Calculated properties

With PET-OMAD-S (machine-learned potential), we obtain for In<sub>3</sub>AlN<sub>4</sub> [#6] (+1.5% biaxial strain in the (001) plane) a volume of 14.4 Å³/atom.
Calculations on AgIn [#166] with PBEsol yield a volume of 20.1 Å³/atom.